Computed values

Rb₂Na₂ZrS₃Se (P1) | PET-OMat-S (machine-learned potential) | E_form: -1.33 eV atom⁻¹
CuAu-ordered AgInS₂ | DFT-LDA | E_form: -0.49 eV atom⁻¹
Ba₃GeO₅ (P4̄3m) | r2SCAN meta-GGA | E_form: -2.67 eV atom⁻¹
HgHfF₆ (Fm3̄m) | r2SCAN meta-GGA | E_form: -3.15 eV atom⁻¹
ScRhCuSi (F4̄3m) | PET-OMAD-S (machine-learned potential) | E_form: -0.66 eV atom⁻¹
Si₂GeGa (Cm) | LAK | E_form: 0.35 eV atom⁻¹
Zr₂O (P4₂/mnm) | OFR2 (remark: doubtful: it includes the strain energy of another functional's geometry) | E_form: -1.87 eV atom⁻¹
Sr₃ZnO₄ (I4̄2m) | DFT (PBEsol) | E_form: -2.35 eV atom⁻¹
Ba₄Zn₅Bi (C2/m) | r2SCAN meta-GGA | E_form: -0.31 eV atom⁻¹
NiInSn (I4/mmm) | r2SCAN meta-GGA | E_form: -0.11 eV atom⁻¹
LaIr3Ni2 (P6/mmm) | optB88-vdW | E_form: -0.48 eV atom⁻¹
Sc2HfN3 (Immm) | RPA@r²SCAN | E_form: -2.05 eV atom⁻¹